Calculated properties

We ran HSE06 on trigonal Sb₂CuCS₂ (space group P3m1, no. 156) and found that its lowest zone-center optical phonon frequency (negative if imaginary) is -43.52 cm^-1. We ran HSE06+D3(BJ) on Sn2TiS4Se2 (space group C2/m) and found that its calculated bandgap is 0.65 eV.